DFT results

DFT-r2SCAN gives LuAgRb2F6 (I4/m) a hole eff. mass (ab plane) of 3.1 mₑ and a m*h,∥c of 25 mₑ.
DFT-HSE06 predicts that Bi3AgO4Cl2 (Amm2) has a calculated band gap of 3.11 eV.
DFT-r2SCAN predicts that BiPt9Mg2 (P4/mmm) has a magnitude of the Bi quadrupole coupling constant of 203 MHz and a position of the highest-frequency peak in the bismuth NQR spectrum of 33.8 MHz.
r2SCAN+U+rVV10 shifted to the HSE06 gap predicts that C20H28CoNa2O26 (P-1) has a direct absorption onset at α = 1 μm⁻¹ of 4.03 eV, a calculated absorption onset energy minus bandgap of 1.18 eV, a direct absorption onset at α = 10 μm⁻¹ of 4.16 eV, a direct contribution to the absorption coefficient at 589 nm of 0.00 per μm and an ideal PCE at 0.5 μm absorber thickness (direct transitions only) of 0.4 %.
DFT-r2SCAN predicts that Zr2Hf2O (P4/mmm) has a D(EF) of 0.67 per eV per atom.
DFT-r2SCAN predicts that SnGaMg6 (Amm2) has a ħω_p (intraband, unscreened) of 6.37 eV, a minimum Drude plasma frequency over polarization directions of 5.75 eV, a lowest volume plasmon energy Ep of 12.01 eV, a Q_LSP (−ε′/ε″) at 633 nm of 1.5, an opaque-surface solar absorptance α_sol of 16 % and a light transmittance τv of a 10 nm layer of 15 %.
r2SCAN+rVV10 predicts that CdCu2GeTe2Se2 (C2) has an electron density-of-states effective mass of 0.053 mₑ, a Nc at 300 K of 3.1e+17 per cm³, a ΔE to next CB of 1.49 eV, a valence-band hole effective mass of 0.47 mₑ, a hole density-of-states effective mass of 0.69 mₑ and a valence-band effective DOS at 300 K of 1.4e+19 per cm³.
DFT-r2SCAN gives Y4GeSe3 (I4/mmm) an average interband ε₂ between 800 and 2500 nm of 5.4.